First-principles data

According to r2SCAN+SOC, the (11-20) surface of ordered Sc2CS0.5Se0.5 in P-6m2 (slab thickness = 6.9 Å) (remark: doubtful: it includes the strain energy of another functional's geometry) has a surface formation energy of 1.6 J m-2. At the DFT (r2SCAN) level, the (110) surface of MgMo4Ir5 in P4/mmm (slab thickness = 7.8 Å) shows a surface formation energy of 3.1 J m-2. At the DFT (PBEsol) level, the (10-10) surface of PtNi3 in R-3m (slab thickness = 6.8 Å) shows a surface formation energy of 2.3 J m-2. At the hybrid DFT (HSE06) level, the (10-11) surface of VW8Mo4 in R-3m (slab thickness = 3.8 Å) (remark: doubtful: it includes the strain energy of another functional's geometry) shows a surface formation energy of 3.7 J m-2. At the DFT (PBEsol) level, the (010) surface of Hf2Au8Zn in Immm (slab thickness = 9.8 Å) (remark: doubtful: the cells may differ in a second way, such as a distortion that only some of them made, so their differences needn't come from the stated change) shows a surface formation energy of 1.4 J m-2. According to HSE03, the (11-20) surface of RuNiCu2 in R3m (slab thickness = 3.9 Å) (remark: doubtful: it includes the strain energy of another functional's geometry) has a surface formation energy of 1.6 J m-2. At the DFT (r2SCAN) level, the (10-10) surface of Pb2CdSe3 in P-3m1 (slab thickness = 3.6 Å) shows a surface formation energy of 0.4 J m-2. According to SevenNet-0+D3(BJ) (machine-learned potential), the (010) surface of MgSnPAs in Cc (slab thickness = 4.2 Å) has a surface formation energy of 0.7 J m-2. According to PET-OMAD-S+D3(BJ) (machine-learned potential), the (100) surface of ordered Cd0.4Zn0.6S0.6Se0.4 in Imm2 (slab thickness = 7.9 Å) has a surface formation energy of 0.7 J m-2. According to DFT (r2SCAN), the (110) surface of KNa2Sb in Fm-3m (slab thickness = 8.2 Å) has a surface formation energy of 0.4 J m-2. At the hybrid DFT (HSE06) level, the (100) surface of Au5Cu4Ga2 in C2/m (slab thickness = 8.5 Å) (remark: doubtful: it includes the strain energy of another functional's geometry) shows a surface formation energy of 1.1 J m-2. According to DFT (PBEsol), the (110) surface of Zr5Ti4Ir4 in I4/m (slab thickness = 22.4 Å) has a surface formation energy of 2.2 J m-2. At the hybrid DFT (HSE06) level, the (11-20) surface of Ta2NbWC4 in R3m (slab thickness = 6.2 Å) (remark: doubtful: it includes the strain energy of another functional's geometry) shows a surface formation energy of 3.2 J m-2. At the DFT (r2SCAN) level, the (100) surface of Ag2In2Sn in P4/mbm (slab thickness = 4.1 Å) (remark: doubtful: it includes the strain energy of another functional's geometry) shows a surface formation energy of 0.6 J m-2. According to PET-OMat-S (machine-learned potential), the (010) surface of Ca5S4Se in C2/m (4.0 Å film) has a surface formation energy of 0.7 J m-2. At the MACE-MPA-0 (machine-learned potential) level, the (010) surface of YWO4 in Cmmm (13.8 Å film) shows a surface formation energy of 0.6 J m-2. At the HISS level, the (110) surface of Pt5Ge2 in C2/c (slab thickness = 9.9 Å) (remark: doubtful: it includes the strain energy of another functional's geometry) shows a surface formation energy of 1.8 J m-2. At the hybrid DFT (HSE06) level, the (110) surface of L21 ThAu2In (slab thickness = 12.5 Å) (remark: doubtful: it includes the strain energy of another functional's geometry) shows a surface formation energy of 1.1 J m-2. At the DFT (r2SCAN) level, the (100) surface of Cs2AuBr7 in I4/mmm (slab thickness = 8.0 Å) shows a surface formation energy of 0.1 J m-2. According to DFT (PBEsol), the (10-10) surface of UCuGa in P63/mmc (4.0 Å film) has a surface formation energy of 1.7 J m-2. At the DFT (LDA) level, the (11-20) surface of RbTlZn2Sb2 in P-3m1 (6.8 Å film) (remark: doubtful: it includes the strain energy of another functional's geometry) shows a surface formation energy of 0.5 J m-2. According to r2SCAN+SOC, the (10-11) surface of Sr4S3 in R-3m (7.3 Å film) (remark: doubtful: it includes the strain energy of another functional's geometry) has a surface formation energy of 0.9 J m-2. At the hybrid DFT (HSE06) level, the (100) surface of ordered Ba0.75Sr0.25 in C2/m (slab thickness = 15.3 Å) (remark: doubtful: it includes the strain energy of another functional's geometry) shows a surface formation energy of 0.3 J m-2. According to DFT (PBEsol), the (101) surface of BaLa2Zn3 in P4/mmm (slab thickness = 14.3 Å) has a surface formation energy of 0.9 J m-2. According to hybrid DFT (HSE06), the (001) surface of AgPbAsS3 in P21/c (3.6 Å film) has a surface formation energy of 0.2 J m-2. At the DFT (PBEsol) level, the (110) surface of bcc Fe in Im-3m (9.9 Å film) shows a surface formation energy of 2.9 J m-2. In the lab, Fe (Im-3m) shows a mean surface energy of 2.1 J/m² (generally measured just below the melting point). According to r2SCAN+D3(BJ), the (100) surface of orthorhombic V2O5 in Pmmn (slab thickness = 7.1 Å) has a surface formation energy of 0.7 J m-2. At the DFT (r2SCAN) level, the (010) surface of GeSiC in Cm (slab thickness = 8.3 Å) (remark: doubtful: the cell may not be fully relaxed) shows a surface formation energy of 1.3 J m-2. At the DFT (r2SCAN) level, the (010) surface of VMo2 in Cmcm (slab thickness = 13.0 Å) shows a surface formation energy of 3.1 J m-2. According to DFT (LDA), the (001) surface of LiO in Pnma (slab thickness = 12.3 Å) (remark: doubtful: it includes the strain energy of another functional's geometry) has a surface formation energy of 1.2 J m-2. At the vdW-DF-cx level, the (001) surface of Ru4Ni in Immm (slab thickness = 13.1 Å) (remark: doubtful: it includes the strain energy of another functional's geometry) shows a surface formation energy of 3.3 J m-2. At the PET-OMAD-S (machine-learned potential) level, the (100) surface of YRh3P in I4mm (slab thickness = 5.9 Å) shows a surface formation energy of 1.8 J m-2.